{"formula": "Gd3NbO7", "sg": "C2221", "xc": "DFT-PBEsol", "longest distance from Nb to its first shell of neighbours [Å]": 2.035}
{"formula": "Nb4Co3Ni3Cu2", "sg": "Pm", "case": "+1.6% biaxial strain in the (001) plane", "xc": "DFT-r2SCAN", "longest distance from Nb to its first shell of neighbours [Å]": 3.025, "strain normal to the (001) plane [%]": -1.196}
{"formula": "orthorhombic Nb5TaP6", "sg": "#38", "case": "-1% (100) biaxial strain", "xc": "DFT-r2SCAN", "longest distance from Nb to its first shell of neighbours [Å]": 2.537, "strain normal to the (100) plane [%]": 0.717}
{"formula": "monoclinic NbTaAl2O8", "sg": "#8", "case": "-2% (100) biaxial strain", "xc": "DFT-r2SCAN", "longest distance from Nb to its first shell of neighbours [Å]": 2.264, "strain normal to the (100) plane [%]": 1.875}
{"formula": "orthorhombic Au5Nb", "sg": "#65", "xc": "DFT-r2SCAN", "longest distance from Nb to its first shell of neighbours [Å]": 2.978}
{"formula": "orthorhombic Mo3W2Nb3", "sg": "#71", "case": "-2% (001) biaxial strain", "xc": "DFT-r2SCAN", "longest distance from Nb to its first shell of neighbours [Å]": 3.204, "strain normal to the (001) plane [%]": 1.839}
{"formula": "Ta8Nb3", "sg": "C2/m", "case": "at 3 GPa", "xc": "DFT-r2SCAN", "longest distance from Nb to its first shell of neighbours [Å]": 2.857, "change in volume [%]": -1.475}
{"formula": "monoclinic Nb4SrBaO12", "sg": "#10", "case": "+1.2% (100) biaxial strain", "xc": "DFT-r2SCAN", "longest distance from Nb to its first shell of neighbours [Å]": 2.225, "strain normal to the (100) plane [%]": -1.338}
{"formula": "Nb5Cr", "sg": "Cmmm", "xc": "DFT-r2SCAN", "longest distance from Nb to its first shell of neighbours [Å]": 3.444}
{"formula": "Nb11Ru", "sg": "Immm", "case": "-3% uniaxial strain along [010]", "xc": "DFT-r2SCAN", "longest distance from Nb to its first shell of neighbours [Å]": 3.372, "mean transverse strain [%]": 1.078}
{"formula": "orthorhombic PtCoRuNb", "sg": "#47", "case": "-1.5% (001) biaxial strain", "xc": "DFT-r2SCAN", "longest distance from Nb to its first shell of neighbours [Å]": 2.731, "strain normal to the (001) plane [%]": 1.223}
{"formula": "monoclinic NbAs2", "sg": "#12", "case": "-1.2% (001) biaxial strain", "xc": "DFT-r2SCAN", "longest distance from Nb to its first shell of neighbours [Å]": 3.374, "strain normal to the (001) plane [%]": 0.704}
{"formula": "orthorhombic ordered Ta0.75Nb0.25N", "sg": "#44", "xc": "DFT-r2SCAN", "longest distance from Nb to its first shell of neighbours [Å]": 2.242}
{"formula": "orthorhombic NbTi5", "sg": "#38", "case": "uniaxial strain ε = -2% along [001]", "xc": "DFT-r2SCAN", "longest distance from Nb to its first shell of neighbours [Å]": 3.578, "mean transverse strain [%]": 0.739}
{"formula": "orthorhombic Ga4Nb3Ti", "sg": "#25", "case": "+1% (001) biaxial strain", "xc": "DFT-r2SCAN", "longest distance from Nb to its first shell of neighbours [Å]": 3.225, "strain normal to the (001) plane [%]": -0.646}
{"formula": "HfNb2MoC4", "sg": "C2/m", "case": "+1.5% uniaxial strain along [001]", "xc": "DFT-r2SCAN", "longest distance from Nb to its first shell of neighbours [Å]": 2.317, "mean transverse strain [%]": -0.378}